## ThSbTe (No. 71)
r²SCAN results
hyperbolic window width ΔE: 0.00 eV
chroma: 9
CIELAB lightness: 68
a* value: -6
b*: -7
solar absorption efficiency of a flat surface: 57 %

## Nb3GaB5 (P-62m)
r²SCAN results
hyperbolic window width ΔE: 0.00 eV
chroma: 11
CIELAB lightness: 83
a* value: 2
b*: 11
smallest principal plasma frequency ħω_p: 5.28 eV

## Zr<sub>2</sub>CuCa<sub>3</sub>N<sub>4</sub> (No. 160)
r²SCAN+rVV10 results
hyperbolic window width ΔE: 0.21 eV
chroma: 9
CIELAB lightness: 55
a* value: -6
b*: -7
smallest principal plasma frequency ħω_p: 1.45 eV

## TlCaLi<sub>2</sub> (No. 225)
r²SCAN results
hyperbolic window width ΔE: 0.00 eV
chroma: 4
CIELAB lightness: 73
a* value: 1
b*: -4
smallest principal plasma frequency ħω_p: 4.16 eV

## alpha-titanium nitride iodide (No. 59)
r²SCAN results
hyperbolic window width ΔE: 0.00 eV
chroma: 3
CIELAB lightness: 66
a* value: 2
b*: -3
solar absorption efficiency of a flat surface: 68 %

## In<sub>37</sub>ZnCdRh<sub>5</sub> (No. 1)
r²SCAN results
hyperbolic window width ΔE: 0.00 eV
chroma: 1
CIELAB lightness: 88
a* value: 0.00
b*: 1
smallest principal plasma frequency ħω_p: 2.40 eV

## Au<sub>2</sub>Mg<sub>2</sub>Ca<sub>3</sub>Te<sub>2</sub> (No. 166)
r²SCAN+rVV10 results
hyperbolic window width ΔE: 0.15 eV
chroma: 13
CIELAB lightness: 77
a* value: -3
b*: 12
smallest principal plasma frequency ħω_p: 0.36 eV

## Tl<sub>3</sub>Sr (No. 194)
r²SCAN results
hyperbolic window width ΔE: 0.00 eV
chroma: 4
CIELAB lightness: 90
a* value: -1
b*: 4
smallest principal plasma frequency ħω_p: 4.79 eV

## YPt2Cd (Fm-3m)
r²SCAN results
hyperbolic window width ΔE: 0.00 eV
chroma: 24
CIELAB lightness: 82
a* value: 5
b*: 23
smallest principal plasma frequency ħω_p: 6.66 eV

## BaPd2As2 (P4/mmm)
r²SCAN+rVV10 results
hyperbolic window width ΔE: 0.00 eV
chroma: 6
CIELAB lightness: 69
a* value: -1
b*: 6
smallest principal plasma frequency ħω_p: 3.32 eV

## InPd<sub>2</sub>Th<sub>2</sub> (No. 127)
r²SCAN results
hyperbolic window width ΔE: 0.00 eV
chroma: 6
CIELAB lightness: 78
a* value: -1
b*: 6
smallest principal plasma frequency ħω_p: 3.20 eV

## Y2TiAl3 (R-3m)
r²SCAN results
hyperbolic window width ΔE: 0.00 eV
chroma: 3
CIELAB lightness: 78
a* value: 1
b*: 3
smallest principal plasma frequency ħω_p: 1.50 eV